Computed values

1. CdI2-type magnesium dibromide, ultrathin sheet, 4 layers: HSE06@PBE valence band maximum below the vacuum level 8.08 eV
2. monoclinic SnZrSe4 in #10: LDA mean atomic volume 24.6 A^3/atom